DFT results

PET-OMat-S+D3(BJ) (machine-learned potential) predicts that a neutral missing hafnium atom (site 1 of 3) in monoclinic Hf3ZrSe8 (hafnium zirconium selenide) [No. 10] (24-atom cell, chemical potentials of the pure elements) has a formation energy of 7.1 eV.
r²SCAN predicts that a neutral missing gold atom (16-fold site) in cubic intermetallic CaAu5 [No. 216] (24-atom simulation cell) has a density of states within about 0.4 eV of the Fermi level of 0.287 states/eV per atom.
SevenNet-0 (machine-learned potential) gives the neutral oxygen self-interstitial in monoclinic MgCd2Zn3O6 (magnesium cadmium zinc oxide) [No. 8] (36-atom cell, chemical potentials of the pure elements) a formation energy of 0.9 eV.
DFT-LDA predicts that rock salt hafnium carbide(110) (8.1 Å thick) has a density of states within about 0.2 eV of the Fermi level of 0.438 states/eV per atom.
r2SCAN+rVV10 gives a sheet of VSnS3Se [P21/m] (1 layer) a density of states within about 0.2 eV of the Fermi level of 0.423 states/eV per atom, a spin polarisation near the Fermi level of 62.65 % and a largest spin moment on one atom of 1.233 μB.
GGA-PBEsol gives a neutral missing indium atom (next to 10 In and 2 Sn) in rhombohedral intermetallic In5Sn [No. 155] (+2% biaxial strain in the (0001) plane, 24-atom supercell) a density of states within about 0.4 eV of the Fermi level of 0.516 states/eV per atom.
PW91 gives rhombohedral Li2HCl(11-20) [No. 166] (11.6 Å thick) (remark: doubtful: it includes the strain energy of another functional's geometry) a surface energy of 0.2 J/m2.
DFT-LDA predicts that monoclinic ZrSnS4 (zirconium tin sulfide) [No. 10] has a formation energy of -1.1 eV/atom.
PET-OMat-S+D3(BJ) (machine-learned potential) predicts that a neutral Bi-on-Mn antisite in a sheet of MnBi2Te4 (28-atom cell, from the pure elements) has a formation energy of 0.4 eV.
GGA-PBE gives the (110) surface of rock-salt ZrN [Fm-3m] (6.5 Å film) a surface energy of 2.6 J/m2.
r²SCAN predicts that the (10-11) facet of trigonal GeS2 (germanium disulfide) [No. 154] (8.0 Å thick) has a calculated band gap of 0.9 eV. When bulk GeS2 (phase not stated) is measured, the band gap is 3.4 eV.
GGA-PBE gives a neutral missing tellurium atom (next to 1 Bi and 2 Sb) in a sheet of InBi2SbTe6 (20-atom simulation cell) a height between the outermost atoms of 7.772 Å, a mean outward shift of the defect site's first shell of neighbours of -0.007 Å and a largest shift of a host atom of 0.566 Å.
GGA-PBE gives vacancy-ordered double perovskite cesium tin(IV) iodide a formation energy of -1.1 eV/atom.
GGA-PBE predicts that hexagonal intermetallic Cu2Au7Zn3 [No. 189] has a formation energy of -0.1 eV/atom.
r2SCAN+rVV10 gives a two-dimensional structure of monoclinic MoCoS2Se2 [No. 8] (2-layer stack) a work function of 5.0 eV.
PW91 predicts that Cd2HgZn2S5 [Cm] (remark: doubtful: it includes the strain energy of another functional's geometry) has a formation energy of -0.6 eV/atom.
PET-MAD-S 1.6 (machine-learned potential) gives trigonal GaBP2 [No. 156] (remark: without LO-TO splitting) a highest zone-center phonon frequency of 715 cm-1.
GGA-PBEsol predicts that neutral antisite lithium on the gallium sublattice in cubic intermetallic LiAg2Ga [No. 225] (32-atom simulation cell) has a density of states within about 0.4 eV of the Fermi level of 0.267 states/eV per atom.
r²SCAN predicts that a neutral missing phosphorus atom in rhombohedral B6P (boron subphosphide) [No. 166] (28-atom host supercell, P-rich regime) has a formation energy of 6.6 eV.
GGA-PBEsol predicts that rhombohedral intermetallic CdAl4(10-11) [No. 166] (10.0 Å thick) has a density of states within about 0.2 eV of the Fermi level of 0.449 states/eV per atom.
rev-vdW-DF2 predicts that a two-dimensional structure of rhombohedral TaS2 (tantalum disulfide) [No. 166] (4-layer stack) has a cleavage energy of 0.5 J/m2.
GGA-PBEsol predicts that tetragonal Ti2CO2(100) [No. 119] (8.2 Å thick) has a mean distance to the nearest neighbour of 1.889 Å, a distance between the film's outermost nuclei of 7.303 Å and a shortest distance between two atoms of 1.764 Å.
PET-MAD-S 1.6 (machine-learned potential) predicts that monoclinic MoNbGe2Si2 [No. 6] has a shear modulus (Hill average) of 125.3 GPa, a Young's modulus (Hill average) of 298.7 GPa and a Poisson's ratio (Hill average) of 0.192.
GGA-PBE gives V substituting for P in GaPO4 [I-4] (1 in 5) a lattice constant a of 5.078 Å, a lattice constant c of 7.609 Å, a mean distance from the doped site to its 4 nearest neighbours of 1.718 Å and a change in volume per atom of 4.737 %.